Computed values

Formula & Space group & System & Theory & Remark & Result \\
\hline
InGaZnO₄ glass & - & reaction Ga-O + H2O → Ga-OH + H-O of one molecule with one Ga-O bond, search over bonds of this kind, lowest result & r²SCAN on r²SCAN+rVV10 geometries & the same calculation in r2SCAN+rVV10 missed its lab check on reaction energies; a learned potential made the glass; the search is unsure in glasses with a metal; the attacked bond doesn't fully break & Δ_rE relative to the infinitely separated molecule and glass, negative if exoergic -0.58 eV \\
amorphous In-Zn oxide (In:Zn = 5:1) & - & H atom (neighbours In at 1.78 Å (which has 5 O), In at 2.27 Å (5 O); nearest O at 2.46 and 2.52 Å) at interstitial H (charge -1; as H on metal; nearest metals In at 1.8 Å, In at 2.3 Å, In at 2.5 Å, In at 3.1 Å and In at 3.1 Å) & HSE06 on r²SCAN geometries & such values missed their lab check, which had only other elements; a learned potential made the glass; usually not the lowest form at this charge; includes a lasting rearrangement of the glass & electric quadrupole coupling constant C_Q of the ²H nucleus 0.053 MHz; η_Q 0.32 \\
amorphous gallium-zinc oxide (5:1 Ga:Zn) & - & Zn atom (neighbours O at 1.86, 1.87, 2.11 and 2.42 Å; nearest metal Ga at 2.81 Å; 2.44 Å from the defect) at an O vacancy (charge +2; the missing O was bonded to 2 Ga and 1 Zn; nearest metals Ga at 1.8 Å, Zn at 2.4 Å, Ga at 2.5 Å, Ga at 3.2 Å and Ga at 3.5 Å) & r2SCAN & not checked against measurements; a learned potential made the glass; without the cell's charged background, about 0.2 eV higher per unit of positive charge; with the core hole its sign may differ & Zn 1s BE shift (initial state only) vs. mean Zn BE of the defect-free film 1.06 eV; initial-state Zn 1s core-level shift (CLS) from the same atom's binding energy in the pristine structure 1.05 eV \\
unsupported 6-cation-layer (001) slab cleaved from ferroelectric o-ZrO₂ (Pca21) & - & polarization along c, 1×2 surface cell, positive and negative polar surfaces bearing 2 OH⁻ and 2 H⁺ respectively, In-doped (2 on Zr sites, with 1 O vacancy, per 53 Å² cell), dopants in the surface cation layer on the positive side & r²SCAN+rVV10 & not checked against measurements; includes a lasting rearrangement of the host; sensitive to the arrangement of H & vacuum-level offset of the doped film minus that of the undoped film (positively polarized surface relative to negatively polarized surface) 0.72 eV \\
Cd (single atom) / free-standing pristine 1L GaS & - & - & r²SCAN+rVV10 & not checked against measurements & E_b for penetration through the sheet, from the landing site 2.71 eV \\
CpRu(CO)2(C2H5)(ads) → CpRu(CO)2(C2H4)(ads) + H(ads) on Ru(101̄5) at a C₂H₅ precoverage of 4.1 nm⁻² & - & slab area 1.69 × 10⁻¹⁴ cm² per cell & r²SCAN+rVV10//rev-vdW-DF2 & the same calculation in rev-vdW-DF2 missed its lab check on clean surfaces' barriers & activation barrier relative to the adsorbed reactant 1.13 eV \\
aqueous reduction reaction [TiF₃(OH)₂]⁻ + H₂O + H⁺ + e⁻ ⟶ [TiF₃(OH)(H₂O)₂]⁻ & - & - & r²SCAN-D4/SMD//B3LYP-D4 with 12 explicit outer waters & the method's mean absolute error on like measurements is 0.30 V & standard half-cell reduction potential versus SHE -0.56 V \\
hexagonal lanthana & P3̄m1, #164 & oxygen–germanium complex (Oᵢ–Ge(La)), charge +2, spin 1/2, about C1 symmetry, nucleus: O with 1 O at 1.32 Å and 5 La at 2.61 to 3.20 Å, 1.32 Å from the atom with the most spin & r²SCAN on HSE06 geometries & in a test radical the isotropic part was over 25% off the all-electron value & isotropic ¹⁷O HFCC -48.2 MHz; anisotropic part b of the ¹⁷O hyperfine interaction (A∥ = a_iso + 2b) -61.9 MHz \\
cobalt disilicide & Fm3̄m, #225 & random substitution of cobalt by iridium, 12.1 defects per 100 lattice sites, i.e. 36% of the Co sublattice & r²SCAN on PBEsol geometries & a cell changed shape, which a film might not allow & electronic density of states at the Fermi energy, N(E_F) 0.27 states/(eV atom) \\
monoclinic hafnia & P2₁/c, #14 & hydrogen–niobium complex (Hᵢ–Nb(Hf)), charge +1, spin 1/2, about C1 symmetry, nucleus: H with 1 O at 0.98 Å and 1 Nb at 2.33 Å, part of the defect, 2.33 Å from the atom with the most spin & HSE06 & - & smallest-magnitude principal value of the ¹H hyperfine tensor 10.2 MHz; intermediate-magnitude principal value of the ¹H hyperfine tensor 11.2 MHz; ¹H principal hyperfine coupling constant (largest in magnitude) 27.2 MHz \\
orthorhombic (Pca2_1) Hf₀.₅Zr₀.₅O₂(001) ferroelectric capacitor with Ti-terminated TiN(111) electrodes at zero bias & - & 8 cation planes thick, ordered alloy, rock-salt TiN strained to fit the film, abrupt single-domain model, polarization counted from cubic fluorite, with 1/2 O removed and 1/2 F added for each outermost cation at its top interface, polarized toward the top interface & r²SCAN+rVV10 & not checked against measurements & through-thickness electric field in the film (positive along P, negative against it) -0.8 MV/cm \\
Ge (Fd-3m) doped with 1.56 at.% substitutional Zn (6.8×10²⁰ cm⁻³) & - & periodic dopants in charge state q = 0, undoped lattice parameters from r2SCAN, w/o SOC, CB edge taken as E_c(L) & TASK on r²SCAN geometries & not checked against measurements & CBM-referenced Gamma-valley energy of the dopant-free host -0.077 eV; change with doping in the energy of the zone-centre valley relative to the conduction band edge 0.033 eV; height of the valley at 0.81 of the Γ-to-X distance above the bottom of the conduction band in the pure host 0.439 eV; Δ(E_valley − E_c), doped minus undoped, for the CB valley at 0.81 of Γ→X -0.019 eV \\
gallium(III) nitride & - & zinc–calcium complex (Zn(Ga)–Ca(Ga)), charge -1, spin 1/2, about Cs symmetry, nucleus: Zn with 4 N at 2.00 to 2.03 Å, part of the defect, 2.03 Å from the atom with the most spin & HSE06 & the isotropic part lacks core polarization & ⁶⁷Zn Fermi contact parameter a -22.3 MHz; axial hyperfine parameter b(⁶⁷Zn) (where A∥ = a + 2b) 2.77 MHz \\
HCOOH adsorbed on Ir(211) precovered with 1.6 (MeCp) per nm² & - & 1.82 nm² cell & RPBE//rev-vdW-DF2 & the same calculation in rev-vdW-DF2 missed its lab check on clean surfaces & surface binding energy of the adsorbate, E_b (negative if bound) -0.32 eV \\
beta-Ga2O3 & C2/m & Ge on Ga's site next to Zn on Ga's site, charge +1, spin 1/2, on the Ga site with 4 O at a mean 1.84 Å and the Ga site with 4 O at a mean 1.84 Å, about C1 symmetry, nucleus: Ga with 6 O at 1.93 to 2.07 Å, 2.03 Å from the atom with the most spin & DD-PBE0 on HSE06 geometries & - & N↑ − N↓ in the atom's Voronoi cell -0.005 electrons \\
silicon vacancy with 2 added hydrogen atoms near the interface of HfO₂ on silicon(001) & - & d = 3.1 Å into Si, interface 1: upper Si(001)/HfO₂ & HSE06 & one site in one model; a metastable level; the passivant doesn't stay bonded at the defect; includes a wider rearrangement of the stack; its rebonding leaves an atom further out short of a bond; its depth differs with its charge; this method missed its lab check & E(+4/+3) − E_V, with E_V of Si 0.49 eV \\
clean W(110) & - & one impact of a neutral 50 eV Ar atom, impact at 55° to the surface normal on a slab at 0 K, incoming line at perpendicular distances of 1.28 and 1.59 Å from two uppermost W atoms, depth positive below the highest host atom and negative above & r²SCAN molecular dynamics & one trajectory, not a mean & E_kin of the projectile at 0.8 fs 50.02 eV; E_kin of the projectile at 5 fs 50.00 eV; E_kin of the projectile at 9.2 fs 49.97 eV; E_kin of the projectile at 13.4 fs 49.85 eV; E_kin of the projectile at 17.6 fs 49.54 eV; E_kin of the projectile at 21.8 fs 48.97 eV \\
CH₃CH₂O on PF₃-precovered Rh(111) (3.0 PF₃/nm²) & - & slab area 1.01 × 10⁻¹⁴ cm² per cell & r²SCAN+rVV10//rev-vdW-DF2 & the same calculation in rev-vdW-DF2 missed its lab check on clean surfaces; the slab's lower magnetic state isn't used & reaction energy to form it from the gases CH₄, H₂O and H₂ 1.12 eV; adsorption energy difference from the bare surface (positive if weaker) -0.07 eV \\
α-cristobalite SiO₂(101) containing 4.9 Si–H bonds per nm² & - & O atom (in C2H5O2; bonded to H and C; donating an H bond to O) of reacted acetic acid (turned into C2H5O2 (with H from the slab, on Si)), θ = 0.61 nm⁻² & HSE06 ΔSCF on r²SCAN+rVV10 geometries & its lab check passed, but had no case like this; other products may be lower & binding energy E_b of the oxygen 1s level with respect to the vacuum level of the surface without adsorbates (calibrated to one measured line) 538.36 eV; O 1s BE shift from the substrate signal 0.73 eV \\
•N≡Ga3 dangling bond with an added Cl, near the interface of Si₃N₄ on polar-face Al₀.₂₅Ga₀.₇₅N & - & 1.0 Å inside Al₀.₂₅Ga₀.₇₅N from interface 2, Si₃N₄/Al₀.₂₅Ga₀.₇₅N on the (0001̄) N face & HISS & one site in one model; the site was built around H, so may be tight; a lower structure may be missing; the passivant also bonds to other atoms; not checked against measurements & dissociation energy for release of a free Cl atom, defect charge q = 0 in both initial and final states 0.26 eV; Cl BE w.r.t. isolated atom (Fermi level at Al₀.₂₅Ga₀.₇₅N VB maximum, positive = bound) 3.10 eV; Cl removal energy referenced to the free atom at E_F = (E_c + E_v)/2 of Al₀.₂₅Ga₀.₇₅N (positive if bound) -0.03 eV \\
clean Au(111) & - & ordered monolayer of the thiol C11H22S (R-SH → RS* + ½ H2, R = undec-10-enyl), 2-molecule cell, 3.92 molecules/nm² & rev-vdW-DF2 & not checked against measurements; without the metal adatoms that real thiolates bind; without the herringbone reconstruction & average reaction energy per adsorbate (uncoated surface and gas as reference, negative = favourable) -1.38 eV; reaction energy per unit area relative to the uncoated surface and gas-phase molecules (negative = favorable) -5.4 eV/nm² \\
silicon & - & nitrogen–gold complex (N(Si)–Au(Si)), N↑ − N↓ equivalent to 2 μB at q = 0 and 1 μB at q = -1 & r2SCAN & the spin is unsure & generalized coordinate change ΔQ, charge states 0/-1 2.19 amu^½ Å; maximum atomic displacement between charge states 0 and -1 0.11 Å \\
vacant O site near the junction of HfO₂ with the (001) surface of Ge & - & 3.5 Å into amorphous HfO₂ from interface 2, the lower (001) face of Ge against HfO₂, site bonded to 3 Hf & TASK & one site in one model; the defect moves or rebonds away from this site; a lower structure may be missing; the same calculation in HSE06 missed its lab check & E(+2/0) − E_V, with E_V of Ge 0.46 eV \\
4H-SiC/SiO₂ heterostructure formed on the polar faces (model no. 4) & - & regular C-C bond with added 2 H (charge 0; 0.6 Å into the 4H-SiC from the interface at the Si face (0001) of 4H-SiC; nearest its centre are C at 0.4 Å, H at 1.1 Å and C at 1.3 Å) in a stack & PBEsol on HSE06 geometries & atoms' shifts narrowly missed their lab check; one small model of the interface; the named bond stays whole, and another breaks & defect-induced initial-state Si 2p CLS of a single atom at 2.8 Å from the centre of the defect 0.11 eV; defect-induced initial-state Si 2p CLS of a single atom at 2.9 Å from the centre of the defect -0.16 eV; defect-induced initial-state O 1s CLS of a single atom at 3.1 Å from the centre of the defect 0.02 eV; defect-induced initial-state C 1s CLS of a single atom at 3.2 Å from the centre of the defect -0.02 eV; defect-induced initial-state O 1s CLS of a single atom at 3.2 Å from the centre of the defect 0.01 eV; defect-induced initial-state C 1s CLS of a single atom at 3.3 Å from the centre of the defect 0.17 eV \\